DFT results

DFT (PBE) predicts that a neutral Y-on-La antisite in LaY2ScO6 [R3] (40-atom cell, from the pure elements) has a formation energy of -0.18 eV.
r2SCAN+rVV10+SOC gives a neutral aluminum-on-gallium antisite in Nb6AlGa [#200] (32-atom simulation cell, with respect to the elemental phases) (remark: doubtful: it includes the strain energy of another functional's geometry) a formation energy of 0.11 eV.
SevenNet-0 (machine-learned potential) gives the neutral oxygen vacancy (site 2 of 6) in MgZnO2 [#156] (36-atom simulation cell, with respect to the elemental phases) a formation energy of 6.62 eV.
PET-OMat-S (machine-learned potential) gives a neutral Zr vacancy (site 5 of 5) in ScZr [P3m1] (40-atom cell, Sc-rich) a formation energy of 2.01 eV.
MACE-MPA-0 (machine-learned potential) gives a neutral interstitial hydrogen atom in calcite-type indium borate (40-atom simulation cell, with respect to the elemental phases) a formation energy of 0.31 eV.
SevenNet-0 (machine-learned potential) gives a neutral Sb-on-In antisite (site 6 of 6) in In6P3AsSb2 [P3m1] (36-atom cell, from the pure elements) a formation energy of 0.91 eV.
DFT (PBEsol) predicts that the neutral zinc vacancy (site 1 of 2) in CdZnTe2 [#1] (32-atom simulation cell, with respect to the elemental phases) has a formation energy of 2.27 eV.
DFT (PBEsol) gives the neutral palladium vacancy in SrPd2As2 [#139] (25-atom simulation cell, with respect to the elemental phases) (remark: doubtful: it includes the strain energy of another functional's geometry) a formation energy of 1.03 eV.